Crystal	System	Theory	Remark	Overall reaction energy per atom removed [eV]
α-AlF3(01-12) with one added AlF3 unit	reaction Al* + 3 F* + 3 Hacnac(g) → Al(acnac)3(g) + 3 HF(g) (acnac = 4-iminopent-2-en-2-olate) at the added Al atom (originally bonded to 5 F), 1.92 nm² cell	ωB97M-V//r²SCAN+rVV10	r2SCAN+rVV10 missed its lab check on which materials etch	2.82